DFT results

r²SCAN run on BaGa4Al3 (P4/mmm) finished: DOS near E_F (about ±0.2 eV) = 0.260 states/eV per atom
r²SCAN+SOC run on Mg2ZrAu4Ge (P4/mmm), lattice fixed to that of Mg2ZrRh4Ge finished: DOS near E_F (about ±0.2 eV) = 0.391 states/eV per atom
HSE run on LaRh2P2 (I4/mmm) finished: DOS near E_F (about ±0.2 eV) = 0.504 states/eV per atom, elastic stiffness coefficient c11 = 259.4 GPa, elastic stiffness coefficient c12 = 131.6 GPa, elastic stiffness coefficient c13 = 81.97 GPa, elastic stiffness coefficient c33 = 107.3 GPa, elastic stiffness coefficient c44 = -34.76 GPa
TM run on CeTaSbO (P4/nmm) finished: DOS near E_F (about ±0.2 eV) = 0.933 states/eV per atom, spin polarization near the Fermi level = 90.30 %, largest atomic spin magnetic moment = 0.646 μB
LDA (VWN) run on Y2SnSe (R-3m) finished: DOS near E_F (about ±0.2 eV) = 0.402 states/eV per atom, Fermi-surface average of v_F = 4.107 10⁵ m/s
r²SCAN+D4 run on InAl2PBi2 (P3m1), lattice fixed to that of InAl2PSb2 finished: DOS near E_F (about ±0.2 eV) = 0.084 states/eV per atom
HSE12 run on W2Si3C5 (R3m) finished: DOS near E_F (about ±0.2 eV) = 0.212 states/eV per atom
r²SCAN run on YScPd2 (Fm-3m), lattice fixed to that of YScCu2 finished: DOS near E_F (about ±0.2 eV) = 0.585 states/eV per atom, Fermi-surface average of v_F = 6.724 10⁵ m/s, polarization-averaged intraband plasma energy = 6.665 eV, bulk resistivity × MFP, directional mean = 8.361 10⁻¹⁶ Ω m²
r²SCAN run on Ni4AuIn3 (P4/mmm) finished: DOS near E_F (about ±0.2 eV) = 0.511 states/eV per atom
HSE run on Ti2Al (P63/mmc) finished: DOS near E_F (about ±0.2 eV) = 0.741 states/eV per atom
HISS run on PdAgNiSn2 (P3m1) finished: DOS near E_F (about ±0.2 eV) = 0.229 states/eV per atom
r²SCAN run on ScTiMn4 (F-43m) (remark: doubtful) finished: DOS near E_F (about ±0.2 eV) = 0.445 states/eV per atom, spin polarization near the Fermi level = 54.26 %, largest atomic spin magnetic moment = 1.451 μB
HSEsol run on Cs2NaZnF6 (Fm-3m) (remark: doubtful: the average over energy may be far from the value at the Fermi level itself, and can even change the other way) finished: DOS near E_F (about ±0.2 eV) = 0.833 states/eV per atom
MS2 run on Co2Zn2Si (P-3m1) finished: DOS near E_F (about ±0.2 eV) = 0.560 states/eV per atom
HSEsol+SOC run on La2TaNb3Co4 (C222) finished: DOS near E_F (about ±0.2 eV) = 0.481 states/eV per atom
WC run on BAl4Sb3As2 (R3m) finished: DOS near E_F (about ±0.2 eV) = 0.054 states/eV per atom
HSE run on Ga3AlAs3N (Pmm2) finished: DOS near E_F (about ±0.2 eV) = 0.016 states/eV per atom
GGA-PBEsol run on ZrTiGe (P-62m) finished: DOS near E_F (about ±0.2 eV) = 0.633 states/eV per atom, Voigt–Reuss–Hill shear modulus = 83.89 GPa, Young's modulus E in the Hill approximation = 210.1 GPa, elastic stiffness coefficient c11 = 254.8 GPa, elastic stiffness coefficient c12 = 77.05 GPa, elastic stiffness coefficient c13 = 104.3 GPa
TM run on alpha-Sn (Fd-3m), +1.6% uniaxial strain along [001] finished: DOS near E_F (about ±0.2 eV) = 0.040 states/eV per atom, strain energy = 0.720 meV/atom, σ (uniaxial, tension positive) = 0.630 GPa
DFT-LDA run on SrAgIn (C2/m) finished: DOS near E_F (about ±0.2 eV) = 0.579 states/eV per atom
GGA-PBEsol run on Y2Ni2In (Immm) finished: DOS near E_F (about ±0.2 eV) = 0.737 states/eV per atom
rVV10 run on RhPt (R-3m) finished: DOS near E_F (about ±0.2 eV) = 1.879 states/eV per atom, Fermi-surface average of v_F = 3.870 10⁵ m/s, polarization-averaged intraband plasma energy = 8.092 eV, intraband plasma frequency ω_p (E ∥ ab) = 7.923 eV, unscreened plasma frequency along c = 8.422 eV, bulk resistivity × MFP, directional mean = 3.676 10⁻¹⁶ Ω m²
DFT-LDA run on rock salt hafnium nitride, +0.8% uniaxial strain parallel to [111] finished: DOS near E_F (about ±0.2 eV) = 0.288 states/eV per atom, Fermi-surface average of v_F = 11.28 10⁵ m/s, strain energy = 0.722 meV/atom, σ (uniaxial, tension positive) = 2.635 GPa
LDA (VWN) run on ZrRhPdAu (Pmmm) finished: DOS near E_F (about ±0.2 eV) = 0.202 states/eV per atom, Fermi-surface average of v_F = 3.527 10⁵ m/s
HISS run on 1T-palladium diselenide, +1.5% shear deformation between [0001] and [1-100] finished: DOS near E_F (about ±0.2 eV) = 0.257 states/eV per atom, Fermi-surface average of v_F = 4.515 10⁵ m/s, strain energy = 0.327 meV/atom, shear stress τ = 0.397 GPa
AM05 run on GaWCN (P3m1) finished: DOS near E_F (about ±0.2 eV) = 0.240 states/eV per atom, Fermi-surface average of v_F = 4.520 10⁵ m/s
DFT-LDA run on Cd2SnSiBi4 (I-42m) finished: DOS near E_F (about ±0.2 eV) = 0.234 states/eV per atom
GGA-PBEsol run on Pd5Ag3 (Cmmm), +1.6% uniaxial strain parallel to [010] finished: DOS near E_F (about ±0.2 eV) = 0.819 states/eV per atom, strain energy = 1.035 meV/atom, σ (uniaxial, tension positive) = 1.527 GPa
WC run on vanadium digermanide (VGe2) (I4/mmm), +5.4% shear deformation between [001] and [110] finished: DOS near E_F (about ±0.2 eV) = 0.445 states/eV per atom, Fermi-surface average of v_F = 4.662 10⁵ m/s
HSE run on GaPd2Cu (Fm-3m) finished: DOS near E_F (about ±0.2 eV) = 0.342 states/eV per atom, Fermi-surface average of v_F = 8.824 10⁵ m/s
mTASK run on HfGe2 (Cmcm), -2% uniaxial strain along [001] finished: DOS near E_F (about ±0.2 eV) = 0.255 states/eV per atom
HISS run on AuCu4 (I4/m) finished: DOS near E_F (about ±0.2 eV) = 0.217 states/eV per atom